DFT results

Ce₄AsS₃ [I4/mmm] / PBEsol / bulk modulus: 87 GPa
Sr₁₆Cu₇MoO₂₈ [P1] / r²SCAN+U / bulk modulus: 95 GPa
FeTeSe [P2₁3] / r²SCAN+rVV10 / bulk modulus: 113 GPa
Th₃Ge₂ [P4/mbm] / r²SCAN / bulk modulus: 86 GPa
Dy₁₀Sn₃Sb₃ [P6̄2m] / r²SCAN+rVV10 / bulk modulus: 73 GPa
ScHfOs₂ [Fm3̄m] / r²SCAN / bulk modulus: 210 GPa
Sr8Rh5 [Pm-3m] / r²SCAN / bulk modulus: 38 GPa
GaVO₄ [Cmcm] / r²SCAN+U / bulk modulus: 112 GPa